Calculated properties

According to r2SCAN+rVV10, Pt3S4 (#69) has a ratio of the second-greatest to the greatest of the three principal plasma energies of 0.96, a share of sunlight that a flat surface absorbs of 68 %, a transmittance of daylight through a film 10 nm thick of 53 %, a plasmonic quality −ε1/ε2 at 633 nm of 0.00, a reflectance at 633 nm of 28 % and a contrast of the reflectance between polarisations at 633 nm of 12 points.

According to DFT (r2SCAN), CsAu2Zn2 (#139) has an energy of formation of -0.19 eV/atom.